Relaxed structures from a DFT study of the reaction SiH3CH3* → CH3* + SiH3* on Ni/Si-terminated NiSi(111) precovered with 6.9 Cl per nm²

They can include metastable forms and reference structures, such as a clean host or a free molecule. Learned potentials proposed many of the starting structures, and made any amorphous part.

A slab (Cl8Ni42Si48), relaxed in rev-vdW-DF2 with the first 51 atoms held:
98
Lattice="12.2077 0 0 -3.6401 9.4845 0 0 0 25" pbc="T T F"
Si 10.925 0.632 6
Si 5.643 3.794 6
Si 0.36 6.955 6
Ni 10.224 2.833 6.214
Ni 4.942 5.995 6.214
Ni -0.341 9.156 6.214
Si 5.426 0.475 6.349
Si 0.144 3.637 6.349
Si 7.069 6.798 6.349
Si 1.746 1.488 6.425
Si 8.671 4.65 6.425
Si 3.389 7.811 6.425
Ni 3.874 2.291 6.56
Ni -1.409 5.453 6.56
Ni 5.516 8.614 6.56
Si 8.455 1.331 6.774
Si 3.172 4.492 6.774
Si -2.11 7.654 6.774
Ni 6.365 2.25 7.511
Ni 1.083 5.412 7.511
Ni 8.008 8.573 7.511
Ni -0.119 1.743 7.78
Ni 6.806 4.905 7.78
Ni 1.523 8.066 7.78
Si 9.998 2.662 8.517
Si 4.716 5.824 8.517
Si -0.567 8.985 8.517
Ni 2.372 1.702 8.731
Ni 9.297 4.863 8.731
Ni 4.015 8.025 8.731
Si 6.102 0.357 8.942
Si 4.499 2.505 8.866
Si 0.82 3.518 8.942
Si -0.783 5.667 8.866
Si 7.745 6.68 8.942
Si 6.142 8.828 8.866
Ni 8.229 1.16 9.077
Ni 2.947 4.321 9.077
Ni -2.336 7.483 9.077
Si 0.603 0.2 9.291
Si 7.528 3.361 9.291
Si 2.246 6.522 9.291
Ni 10.721 1.119 10.028
Ni 5.438 4.28 10.028
Ni 0.156 7.441 10.028
Ni 4.236 0.612 10.296
Ni -1.046 3.773 10.296
Ni 5.879 6.934 10.296
Si 2.147 1.531 11.033
Si 9.072 4.692 11.033
Si 3.789 7.854 11.033
Ni 6.721 0.578 11.188
Ni 1.408 3.75 11.245
Ni 8.35 6.907 11.294
Si 8.849 1.371 11.41
Si 3.557 4.511 11.417
Si -0.113 5.564 11.392
Si -1.711 7.692 11.403
Si 6.796 8.723 11.366
Si 5.15 2.388 11.486
Ni 7.305 3.16 11.536
Ni 0.398 0.046 11.608
Ni 2.039 6.375 11.607
Si -0.306 2.232 11.758
Si 6.595 5.368 11.769
Si 1.325 8.569 11.765
Ni 4.463 6.305 12.635
Ni 9.764 3.071 12.716
Ni -0.839 9.415 12.726
Ni -1.956 5.751 12.822
Ni 4.932 8.948 12.824
Ni 3.221 2.595 12.866
Si 6.589 0.394 13.547
Ni 7.393 8.733 13.507
Ni 0.462 5.642 13.566
Ni 5.766 2.567 13.686
Si 8.225 6.527 13.655
Ni -0.351 1.8 13.918
Si 7.853 3.411 13.853
Ni 1.201 8.178 13.904
Si 9.629 1.085 14.048
Si 4.223 4.333 13.967
Ni 6.379 5.075 13.956
Si 2.575 6.158 14
Si -2.726 9.191 13.995
Si 1.528 3.651 14.188
Si -1.035 4.063 14.248
Si 5.823 7.312 14.24
Si -0.997 7.378 14.204
Si 4.223 0.955 14.264
Cl 2.377 7.366 15.811
Cl 0.569 0.803 15.854
Cl 9.103 1.123 16.08
Cl 10.599 4.121 16.241
Cl 4.086 1.042 16.334
Cl 1.877 3.71 16.297
Cl 5.661 7.146 16.311
Cl -1.225 7.392 16.3
